Crystal & Symmetry & Case & Functional & Result \\
\hline
zirconium diboride (ZrB$_2$) & P6/mmm, hexagonal & AlB2-type structure, in shear on (10-10) along [-12-10], other stresses relaxed & PBEsol & true stress in shear at 20.2% strain 41.2 GPa; true stress in shear at 21% strain 41.1 GPa; true stress in shear at 22.8% strain 39.5 GPa; true stress in shear at 24.5% strain 37.1 GPa \\
cerium dioxide (CeO$_2$) & Fm$\bar{3}$m, cubic & fluorite-type structure, in shear on (111) along [11-2], other stresses relaxed & PBEsol & true stress in shear at 1.4% strain 1.27 GPa; true stress in shear at 3.5% strain 3.10 GPa; true stress in shear at 7% strain 5.99 GPa; true stress in shear at 10.5% strain 8.60 GPa; true stress in shear at 14% strain 10.9 GPa; true stress in shear at 17.5% strain 12.9 GPa \\
gallium(III) nitride (GaN) & P6$_3$mc, hexagonal & wurtzite structure, in shear on (0001) along [2-1-10], other stresses relaxed & PBEsol & true stress in shear at 21% strain 15.8 GPa; true stress in shear at 24.5% strain 17.1 GPa; true stress in shear at 28% strain 17.9 GPa; true stress in shear at 31.5% strain 17.9 GPa; true stress in shear at 33.2% strain 17.7 GPa; true stress in shear at 35% strain 17.2 GPa \\
copper (Cu) & Fm$\bar{3}$m, cubic & in shear on (110) along [001], other stresses relaxed & r2SCAN & true stress in shear at 1.4% strain 1.28 GPa; true stress in shear at 3.5% strain 3.19 GPa; true stress in shear at 7% strain 6.28 GPa; true stress in shear at 10.5% strain 9.12 GPa; true stress in shear at 14% strain 11.6 GPa; true stress in shear at 17.5% strain 13.7 GPa \\